{"formula": "BeMg3Te4", "sg": "Cm", "xc": "CAM-B3LYP", "computed min. direct gap [eV]": 5.947}
{"formula": "Ag2SiSe3", "sg": "P21/c", "case": "-3.6% uniaxial strain along [010], other dimensions held", "xc": "HSE06", "computed min. direct gap [eV]": 1.943, "E(ε) − E(0) [meV atom⁻¹]": 5.772, "longitudinal stress in uniaxial tension (+) or compression (−) [GPa]": -2.193}
{"formula": "ordered Hf0.5Zr0.5S2", "sg": "P-3m1", "case": "(0001) plane strained biaxially by +2.25%, remaining dimensions unchanged", "xc": "TASK", "computed min. direct gap [eV]": 2.139}
{"formula": "Na2H2ClF3", "sg": "Pm", "case": "biaxially strained by +3% in the (001) plane", "xc": "sX-LDA", "computed min. direct gap [eV]": 5.567}
{"formula": "SrCaAgBi", "sg": "F-43m", "xc": "HSE06", "computed min. direct gap [eV]": 0.217}
{"formula": "InAl3N4", "sg": "P3m1", "case": "on the lattice of GaAl3N4", "xc": "GW (G₀W₀@LDA)", "computed min. direct gap [eV]": 3.040}
{"formula": "CsH2N", "sg": "Cm", "xc": "PBEsol", "computed min. direct gap [eV]": 1.994}
{"formula": "PbGe2SSe2", "sg": "P-3m1", "xc": "LAK", "computed min. direct gap [eV]": 0.311}
{"formula": "Hf2TiGeO8", "sg": "C222", "case": "at the lattice parameters of Hf2SnGeO8", "xc": "RS-DDH", "computed min. direct gap [eV]": 5.008}
{"formula": "ZnAl2SeTe3", "sg": "P1", "case": "-1.5% uniaxial strain along [001]", "xc": "RS-DDH", "computed min. direct gap [eV]": 2.566}
{"formula": "wurtzite Si0.5Ge0.5", "case": "biaxially strained by +1.2% in the (0001) plane", "xc": "r2SCAN", "computed min. direct gap [eV]": 0.561}
{"formula": "PbCd2Se3", "sg": "Imm2", "xc": "DD-RSH-CAM", "computed min. direct gap [eV]": 2.637}